Calculated properties

When MnCrAsP (space group Pm, no. 6) (periodic 1/1 multilayer) is calculated with HSE (remark: doubtful: it relaxed to a cell whose proportions differ from the given one's by over 8%), the formation energy is -0.4 eV per atom.
When Au₂VTa₅ (space group P4̄m2, no. 115) is calculated with GGA-PBEsol, the magnetic moment is 0.2 μB per atom.
We ran HSE06+D3(BJ) on a freestanding sheet of NbTaCSe₂ (remark: doubtful: it includes the strain energy of another functional's geometry) and found that its formation energy is -0.8 eV per atom.
We ran LDA on Ru3Co2Ni (space group P3m1) and found that its density of states within about 0.4 eV of the Fermi level is 1.084 states/eV per atom, its spin polarisation near the Fermi level is -22.18 % and its largest spin moment on one atom is 1.617 μB.
When RhIrTi (space group P2/m, no. 10) (periodic 1/1 multilayer) is calculated with MACE-MPA-0 (machine-learned potential), the formation energy is -0.7 eV per atom.
We ran HSE on Rb2Al2AsP (space group P2/m) (1 + 1 superlattice) and found that its electron effective mass is 0.41 electron masses.
When Al₂RuCu (space group P4/mmm, no. 123) (periodic 3/3 multilayer) is calculated with MN15-L, the density of states within about 0.4 eV of the Fermi level is 0.384 states/eV per atom.
We ran mBEEF on InCuAuNi (space group P4₂/mmc, no. 131) and found that its density of states within about 0.4 eV of the Fermi level is 0.394 states/eV per atom.
When Al₃Ni₂CoPtRu (space group R3m, no. 160) (periodic 2/2 multilayer) is calculated with HISS, the magnetic moment is 0.5 μB per atom.
We ran r²SCAN on Rh3Fe (space group P63/mmc) and found that its magnetic moment is 1.1 μB per atom.
We ran r²SCAN on CdAgCsSe₂ (space group I4̄m2, no. 119) and found that its volume is 29 Å³ per atom.
We ran r²SCAN on Cd4S2SeTe (space group I-4) and found that its formation energy is -0.7 eV per atom.
When ScLuCs₂Te₄ (space group R3̄m, no. 166) (periodic 2/2 multilayer) is calculated with r²SCAN, the volume is 37 Å³ per atom.
When O1-nickel(IV) oxide is calculated with EV93, the electron effective mass is 0.87 electron masses.
We ran GGA-PBEsol on CdAg₂AuSc₄ (space group R3̄m, no. 166) and found that its volume is 20 Å³ per atom.
When AgCuAlGaSe2Te2 (space group P2) (2 + 2 superlattice) is calculated with r²SCAN, the volume is 26 Å³ per atom.